| compound | case | theory | remark | gallium 2p core-level binding energy minus its mean value in the film without defects [eV] |
|---|---|---|---|---|
| amorphous InGaZnO4 | Ga atom (neighbours O at 1.89, 1.97, 1.98 and 2.04 Å; H at 1.57 Å; nearest metal Zn at 2.67 Å; 1.57 Å from the defect) at interstitial H (charge -1; as H on metal; nearest metals Ga at 1.6 Å, In at 2.5 Å, In at 2.8 Å, In at 3.1 Å and Ga at 3.2 Å) | HSE06 ΔSCF on r²SCAN geometries | not checked against measurements; a learned potential made the glass; usually not the lowest form at this charge; without the cell's charged background, about 0.2 eV higher per unit of positive charge | -0.31 |